Task: estimate the HSE06 hybrid DFT result for SrPb2Bi (P4/mmm) (remark: doubtful).
Answer: mean Fermi velocity 6.728 10⁵ m/s

Q: What does HSE06 hybrid DFT give for Nb2MoZn (P4/mmm) (uniaxially strained by -2.25% along [110], zero transverse strain) (remark: doubtful)?
A: The mean Fermi velocity is 5.329 10⁵ m/s.

Task: estimate the DFT-LDA result for HfAgGe (P-6m2) (remark: doubtful).
Answer: mean Fermi velocity 2.942 10⁵ m/s

Task: estimate the BEEF-vdW result for 1T-silicon ditelluride (+1% strain applied along the [11-20] axis).
Answer: mean Fermi velocity 5.064 10⁵ m/s, energy relative to the unstrained cell 0.314 meV/atom and uniaxial stress, positive in tension 0.344 GPa

Q: What does SOGGA give for Ta2AgAl (I4/mmm) (remark: doubtful)?
A: The mean Fermi velocity is 4.396 10⁵ m/s and the Drude plasma energy (along c) is 3.603 eV.

Q: What does rVV10 give for TlAs (P4/nmm)?
A: The mean Fermi velocity is 5.677 10⁵ m/s.

Q: What does DFT-LDA give for Mg2CuSn (F-43m) (remark: doubtful)?
A: The mean Fermi velocity is 9.853 10⁵ m/s.

Q: What does DFT-LDA give for Ag2ZnSn (Cmmm) (remark: doubtful)?
A: The mean Fermi velocity is 9.804 10⁵ m/s.

Task: estimate the r2SCAN+SOC result for Pd3Au (Cmmm) (remark: doubtful).
Answer: mean Fermi velocity 2.786 10⁵ m/s

Q: What does LAK give for WRuNi2 (P4/mmm) (remark: doubtful)?
A: The mean Fermi velocity is 2.739 10⁵ m/s.

Task: estimate the DFT (PBEsol) result for ordered W0.5Mo0.5Al (Pm) (in the WMoNi2 lattice) (remark: doubtful).
Answer: mean Fermi velocity 5.262 10⁵ m/s

Q: What does DFT (PBEsol) give for LuLaC2 (R-3m) (remark: doubtful)?
A: The mean Fermi velocity is 2.827 10⁵ m/s.

Q: What does rVV10 give for Ti2InSi (P4/mmm) (remark: doubtful)?
A: The mean Fermi velocity is 3.273 10⁵ m/s.

Task: estimate the DFT-LDA result for PtTe3 (P4/mmm) (remark: doubtful).
Answer: mean Fermi velocity 9.104 10⁵ m/s

Task: estimate the HISS result for Ca2AuSn (P4/mmm) (remark: doubtful).
Answer: mean Fermi velocity 7.388 10⁵ m/s

Q: What does AM05 give for Zn3Al (Cmmm)?
A: The mean Fermi velocity is 13.88 10⁵ m/s, the shear modulus (Hill average) is 44.31 GPa, the Young's modulus (Hill average) is 117.8 GPa, the Drude plasma energy (mean over directions) is 11.03 eV, the resistivity times mean free path, ρλ (mean over directions) is 6.212 10⁻¹⁶ Ω m² and the transverse speed of sound in a polycrystal is 2.603 km/s.